## HF2⁻ attack on a Sn(OH)3-OSn(OH)3 cluster representing SnO2 with Sn–O bond rupture in aqueous medium, plus 2 explicit H2O, etchant conc. 1 M, route beginning with attachment of the incoming group to the metal
r²SCAN-D4/SMD//B3LYP-D4 results
remark: this method missed its lab check; includes the metal's uptake of water; the metal may hold too few waters; forms with a further bridge, which can be much lower, were left out
Gibbs free energy of association of the separated reactants into the reactant complex at 25 °C: -52.9 kJ/mol
G(TS1) − G(separated reactants) for Sn–F bond formation with H transfer at 25 °C: -41.2 kJ/mol
ΔG of the first intermediate (bond unbroken, new non-aqua ligand on the metal) vs. separated reactants at 25 °C: -109.3 kJ/mol
ΔG of TS2 vs. separated reactants (Sn–F formation, 25 °C): -93.9 kJ/mol
G_rel of intermediate 2 after coordination of a new non-water ligand to the metal and before bond cleavage (25 °C, reference: separated reactants): -158.4 kJ/mol
free energy at 25 °C of the third activated complex (cleavage of the Sn-O bond) with the separated reactants taken as zero: -101.5 kJ/mol

## Cl-substituted a-HfO2 that started with 6.7 OH per nm², with 3.3 Cl per nm² replacing OH, recoil ejection of HfCl from the surface, outward-normal kick to the whole HfCl group incl. shared ligands, 5 Hf-O, 1 Hf-Cl and 1 Cl-Hf bonds to the surface, Hf 3.39 Å below the highest atom, 1.19 nm² cell, 0 K, one trajectory, 14.33 eV recoil, departing fragment = kicked atoms plus ligands that stayed on them, minus any that broke away
r²SCAN molecular dynamics results
remark: may be off, as the trajectory didn't conserve energy well; a learned potential made the glass
upward displacement of the departing fragment at t = 14.8 fs: 0.52 angstrom
upward displacement of the departing fragment at t = 31.3 fs: 1.01 angstrom
upward displacement of the departing fragment at t = 52.3 fs: 1.52 angstrom
upward displacement of the departing fragment at t = 77.8 fs: 2.01 angstrom
upward displacement of the departing fragment at t = 107.8 fs: 2.51 angstrom
upward displacement of the departing fragment at t = 140.8 fs: 3.01 angstrom

## Ni(dmap)2 adsorbed on Ni/Si-terminated NiSi(111) precovered with 7.8 Ni per nm², 1.54 nm² cell, dmap: 1-dimethylamino-2-propoxide
optB88-vdW//rev-vdW-DF2 results
remark: the same calculation in rev-vdW-DF2 missed its lab check on clean surfaces; an adsorbed state may be short-lived; the clean surface was searched harder than the layer; it binds differently on the clean surface
change in E_ads with respect to the pristine surface (positive = less strongly bound): 1.40 eV

## Mn substituting for Al at the Σ7 (321)[-111] symmetric tilt grain boundary in CsCl-type RuAl, 1.0 solute atoms per nm²
DFT (PBEsol) results
remark: not checked against measurements; the solute's site lies off the boundary plane
most-stable-site segregation energy, bulk RuAl same-site reference, negative when bound: 0.00 eV

## the reaction MoO2Cl2* → MoOCl2* + O* on Mo(110) precovered with 3.6 C2H5 per nm², 1.12 nm² cell
optB88-vdW//rev-vdW-DF2 results
remark: the same calculation in rev-vdW-DF2 missed its lab check on clean surfaces' barriers; the layer rearranges into a higher form than its reference, and a lower one may exist; it may split as it lands
reaction barrier measured from the adsorbed reactant: 0.09 eV

## the reaction CH3CH(CH3)OH* → CH3C(CH3)OH* + H* on Ru(0001) precovered with 1.3 dmbd per nm², 1.59 nm² cell, dmbd: 2,3-dimethylbutadiene
optB88-vdW//rev-vdW-DF2 results
remark: the same calculation in rev-vdW-DF2 missed its lab check on clean surfaces' barriers; the clean surface's cell may differ in width
transition-state destabilization relative to the clean surface, both energies referenced to the gas (positive = less stable): 0.00 eV

## diamond cubic Si, Mg_{i} center, charge +1, Td symmetry, atom: the defect's Mg, with 10 Si as neighbours
r2SCAN meta-GGA results
remark: a nearby empty level may soften the modes too much; may depend on the cell's size and k-points
on-site IFC along the stiffest principal axis (rest of the lattice fixed): 8.84 eV/Å²
second-largest eigenvalue of the single-atom Hessian (all other atoms frozen): 8.67 eV/Å²
smallest eigenvalue of the on-site force-constant matrix with all other atoms held fixed: 8.64 eV/Å²

## IM2 along the aqueous-phase pathway for Si–N bond breaking by the OH⁻ anion in the Si(NH2)2F-NHSiH3 cluster model of silicon nitride, 6 further explicit waters, etchant at 1 mol/L, associative path; at this point: adduct
ωB97M-V/SMD//B3LYP-D4 results
WBI(Si–N_leaving): 0.36
IAO atomic charge at the Si centre: 1.80 e
IAO atomic charge on the departing N atom: -0.95 e
WBI of the newly formed Si–O bond: 0.70

## gaseous Fe(C7H8BO2)(C5H5) (C7H8BO2 has SMILES c1cc[c-](B2OCCO2)c1), from the P212121 crystal, 4 f.u. per primitive cell
rev-vdW-DF2 results
molecular dipole moment: 1.27 D
lowest vibrational frequency in the harmonic approximation: 34 cm-1
Fe-C bond length (avg.): 2.035 angstrom

## bare Co(0001) slab, C atom (bonded to H and 2 C, and to Co of the surface; one of 4 alike) of intact adsorbed CoCp2, 1.19 nm⁻² coverage
RPBE ΔSCF on r²SCAN+rVV10 geometries results
remark: its lab check passed, but had no case like this; partly dissociated, with a bond stretched by over 18%; at best metastable, as a reacted form is lower
BE(C 1s) relative to the Fermi edge with single-line experimental calibration: 283.80 eV

## underdense amorphous InGaZnO4 of density 5.53 g/cm³, O atom (of a hydroxyl; neighbours In at 2.18 Å (which has 6 O), In at 2.25 Å (6 O); H at 0.967 Å; 0.97 Å from the defect) at interstitial H (charge +1; as a hydroxyl; nearest metals In at 2.7 Å, In at 2.8 Å, In at 3.0 Å, Ga at 3.2 Å and Ga at 3.3 Å), broadening of 1 eV, energy axis shifted so the ZnO peak matches experiment
LAK with a full core hole on r²SCAN geometries results
remark: such values missed their lab check; a learned potential made the glass; includes a lasting rearrangement of the glass
O K-edge onset energy (σ = 0.25 Mb): 532.65 eV
intensity-weighted mean energy of the O K-edge absorption (528–548 eV): 538.99 eV
position of the 1st of 3 absorption peaks at the O K edge: 534.8 eV
O K-edge XAS peak position (peak 2 of 3): 538.7 eV
O K-edge XANES peak position (peak 3 of 3): 540.2 eV

## amorphous indium gallium zinc oxide with an atomic ratio of In:Ga:Zn = 3:1:1, In atom (bonded to 5 O at 2.02 to 2.26 Å), no defects, quench #5
LAK on r²SCAN geometries results
remark: such values missed their lab check, which had only other elements; a learned potential made the glass
QCC C_Q for In-115: -238 MHz

## the reaction Ni(Me-amd)2(g) + 4 O2(g) → Ni(s) + 4 CO2(g) + 4 HCN(g) + 7 H2(g), Me-amd: N,N'-dimethylacetamidinate
optB88-vdW//rev-vdW-DF2 results
remark: this method missed its lab check, putting depositions too far uphill
E_elec(products) − E_elec(reactants): -9.41 eV
ΔG at 200 °C with each gas at 1 bar: -17.21 eV
ΔG at 300 °C with each gas at 1 bar: -18.50 eV
ΔG at 400 °C with each gas at 1 bar: -19.81 eV

## galena (PbS), Li_{Pb} center
HSE06 + a hydrogenic model with r²SCAN's band mass results
remark: spin-orbit coupling matters here, and is left out; this method missed its lab check
(0/-1) defect level above the top of the valence band: 0.00 eV
(0/-1) defect level below the bottom of the conduction band: 0.80 eV

## amorphous In-Ga-Zn oxide (In:Ga:Zn = 4:1:1), O atom (bonded to 2 In, 1 Ga and 1 Zn; 3.92 Å from the defect) at interstitial H (charge +1; as a hydroxyl; nearest metals Ga at 2.7 Å, In at 2.7 Å, In at 2.8 Å, In at 2.9 Å and In at 3.0 Å)
r2SCAN meta-GGA results
remark: such values missed their lab check; a learned potential made the glass; includes a lasting rearrangement of the glass
¹⁷O quadrupole coupling constant (C_Q): 2.98 MHz
ηQ: 0.45

## amorphous indium-zinc oxide (1:1 In:Zn), Zn atom (bonded to 4 O; 3.64 Å from the defect) at interstitial H (charge -1; as H on metal; nearest metals In at 1.8 Å, In at 2.7 Å, Zn at 2.9 Å, In at 2.9 Å and Zn at 3.5 Å)
HSE06 on r²SCAN geometries results
remark: such values missed their lab check; a learned potential made the glass; the structure isn't a minimum in HSE06; usually not the lowest form at this charge; the sign means little, as η is near 1
⁶⁷Zn quadrupole coupling C_Q (eQV_zz/h): -7.9 MHz